DFT results

compound; space group; system; theory; remark; result
uncovered Ta(110) surface; -; "reaction C5H5* + H* → CpH (ligand's removal by adsorbed hydrogen; following CpH → C5H5* + H*), 1.23 nm² supercell"; RPBE//r2SCAN+rVV10; not checked against measurements; "reaction energy to the separated products 2.53 eV; energy of reaction to the adsorbed products (desorption not included) 0.90 eV; desorption energy of the gaseous product 1.63 eV"
a bilayer of GaSe-type GaInS2 (S-Ga-In-S from the bottom) sliding from AbbA BaaB to AbbA CbbC stacking; -; sites lettered from the bottom, anions in capitals; r2SCAN+rVV10; not checked against measurements; barrier to interlayer sliding starting from AbbA CbbC stacking 12.91 meV per unit cell
ZnO(10-10) (wurtzite), fluorinated, 11.9 F per square nanometre; -; Cl atom (bonded to 2 Zn of the surface) of reacted SiCl4 (split into Cl3Si (on O) and Cl (on Zn)), surface concentration Γ = 0.75 nm⁻²; HSE06 ΔSCF on r2SCAN+rVV10 geometries; "its lab check passed, but had no case like this; the surface is metastable, as it has a lower form; other products may be lower"; Cl 2p3/2 core ionization energy (relative to the vacuum level of the surface with no adsorbate, calibrated using one experimental peak) 205.73 eV
Si–C bond cleavage by aqueous NH2O⁻ in the low-k organosilicate cluster model Si(OH)F2-CH3; -; 3 additional explicit H₂O, etchant at 1 mol L⁻¹, associative reaction path; ωB97M-V/C-PCM//B3LYP-D4; "this method missed its lab check; the change with temperature is unreliable"; log₁₀(k_TST/s⁻¹) per bond (80 °C, [etchant] = 1 M) -6.5
In-Ga-Zn oxide (amorphous, 2:1:2 metal atomic ratio); -; "O atom (neighbours Ga at 1.88 Å (which has 4 O), Zn at 1.92 Å (3 O), In at 2.06 Å (4 O); 2.83 Å from the defect) at an O vacancy (charge +2; the missing O was bonded to 2 In and 1 Zn; nearest metals In at 2.2 Å, In at 2.3 Å, Zn at 2.5 Å, Zn at 2.9 Å and Ga at 3.5 Å)"; r2SCAN ΔSCF; "not checked against measurements; a learned potential made the glass; without the cell's charged background, about 0.2 eV higher per unit of positive charge"; O 1s BE shift vs. mean O BE of the defect-free film 0.88 eV
bare β-Si3N4(0001); -; "C atom (in C11H22HfN3; bonded to 2 C and Hf, and to Si of the surface) of reacted HfCp(NMe2)3 (split into C11H22HfN3 (on N and Si) and H (on N)), coverage 0.67 per nm²"; r2SCAN ΔSCF on r2SCAN+rVV10 geometries; "its lab check passed, but had no case like this; the surface is metastable, as it has a lower form; other products may be lower"; C 1s core ionization energy (relative to the vacuum level of the surface with no adsorbate, calibrated using one experimental peak) 289.66 eV
α-aluminum(III) oxide; -; Mo atom occupying an Al lattice site (Mo(Al)), charge -1, spin 1, about C3 symmetry, nucleus: Al with 6 O at 1.80 to 2.00 Å, 3.29 Å from the atom with the most spin, mean of 3 alike; DD-PBE0 on HSE06 geometries; -; "e²qQ/h of ²⁷Al -4.61 MHz; net spin within the atom's Voronoi cell 0.004 electrons"
diffusion of the pair of substitutional Fe and a vacancy on Ti sites along the Σ3 (112)[1-10] symmetric tilt grain boundary in rock-salt TiN; -; -; RPBE; not checked against measurements; "barrier height for diffusive migration along [1-10] 2.27 eV; barrier height for diffusive migration along [11-1] 3.64 eV; excess migration barrier over bulk for the easiest direction -0.51 eV; migration barrier in the easiest direction minus the bulk's, plus the segregation energy -1.95 eV"
carbon (C); #227; Be-vacancy complex (Be(C)–V(C)), charge -1, spin 1/2, about Cs symmetry, nucleus: Be with 3 C at 1.74 to 1.81 Å, part of the defect, 2.31 Å from the atom with the most spin; PBEsol on HSE06 geometries; -; "A_iso(⁹Be) 3.49 MHz; dipolar hyperfine coupling constant T of ⁹Be (A∥ = a_iso + 2T) -0.80 MHz; ⁹Be nuclear quadrupolar coupling constant C_Q -0.60 MHz; net spin within the atom's Voronoi cell 0.006 electrons"
H-capped 4H-SiC(000-1); -; reaction Cl(g) + H* → HCl(g) (abstraction by a radical) at a surface C atom, cell area 0.98 nm²; r2SCAN+rVV10; -; zero-point contribution to the reaction energy, with reactants and products each at infinite separation -0.11 eV
bare Ru(0001); -; "band of the C-H stretch of CH3 bonded to N (the 4th highest in wavenumber of 4 such; one mode per cell) at the reacting site after the step Ti(NMe2)4 → Ti(NMe2)3* + NMe2*, 1.0 nm² cell"; rev-vdW-DF2; "such values missed their lab check in r2SCAN+rVV10; the product may have lower forms"; harmonic vibrational wavenumber ν̃ 2702 cm^-1
NF3 adsorbed on aminated monoclinic HfO2(001), with 3.8 bridging NH2 and 3.8 bridging OH per nm²; -; coverage 0.95 per nm², reacted: split into NF2 (on N) and F (on Hf), 1 F-N bond opened; ωB97M-V//r2SCAN+rVV10; "not checked against measurements; the surface is metastable, as it has a lower form; other products may be lower"; adsorption energy with surface reaction, referenced to the gas-phase molecule (exothermic negative) -2.85 eV
Si(100)-(2×1), with one Br on each dimer atom; -; one impact of a neutral 75 eV Ar atom, incident along the normal, aimed at a point 0.1 Å from the highest atom, which is Br, on a line that passes 0.10 Å from Br 2.1 Å above the top and 0.70 Å from Si at the top, slab at 0 K, depths below the host's highest atom, negative above it; r2SCAN molecular dynamics; one trajectory, not a mean; "rise in potential energy 0.7 fs into the simulation -0.01 eV; rise in potential energy 4.1 fs into the simulation 0.03 eV; rise in potential energy 7.5 fs into the simulation 0.70 eV; rise in potential energy 11 fs into the simulation 5.70 eV; rise in potential energy 14.8 fs into the simulation 35.18 eV; rise in potential energy 16.6 fs into the simulation 52.18 eV"
Zn substituting for Cu at the (211) twin boundary in θ-CuAl2; -; 1.36 solute atoms per nm²; DFT (r2SCAN); may include another fault beside the boundary; "minimum Zn-Cu distance 2.37 Å; minimum Zn-Al distance 2.61 Å; QTAIM (Bader) atomic charge of the Zn solute -0.75 e; Δδ_n (normal expansion, relative to clean GB) 0.02 Å"
beta-gallium sesquioxide; -; Zn–H defect pair (Zn(Ga)–H(i)), ground-state structure at each charge state q; DD-r2SCAN; not checked against measurements; "(+1/0) charge transition level above the VBM 1.38 eV; dε(+1/0)/dP, referenced to the VBM -11 meV/GPa; pressure coefficient of E_C − ε(+1/0) 56 meV/GPa"
a-HfO2-coated a-InGaZn4O7; -; "In on Hf's site (charge -1; 0.6 Å into the amorphous HfO2 from the interface; nearest its centre are In at 0.0 Å, O at 2.0 Å and O at 2.0 Å) in a stack"; PBEsol on HSE06 geometries; "atoms' shifts narrowly missed their lab check; one small model of the interface"; "change in O 1s binding energy on introducing the defect (initial-state model, single atom, higher in value of 2 kinds of site 3.6 Å from the defect centre) -0.11 eV; change in initial-state Zn 2p binding energy caused by the defect at one atom 3.6 Å from its centre 0.02 eV; change in initial-state Hf 4f binding energy caused by the defect at one atom 3.7 Å from its centre -0.23 eV; change in initial-state O 1s binding energy caused by the defect at one atom 3.7 Å from its centre -0.02 eV"